DFT results

[DFT-r2SCAN] LaP₂Pd₇ (I4/mmm): unscreened Drude plasma energy = 3.84 eV, smallest principal value of unscreened ħω_p = 3.02 eV, first (lowest) plasmon energy = 19.89 eV, opaque-surface solar absorptance α_sol = 49 %, daylight transmittance of a 10 nm film = 26 %, width of the photon-energy range with hyperbolic dispersion = 0.00 eV
[DFT-r2SCAN] BCaSn (P6̄m2): unscreened Drude plasma energy = 4.32 eV, smallest principal value of unscreened ħω_p = 3.91 eV, first (lowest) plasmon energy = 13.75 eV, interband threshold energy Eib = 0.99 eV, opaque-surface solar absorptance α_sol = 59 %, daylight transmittance of a 10 nm film = 57 %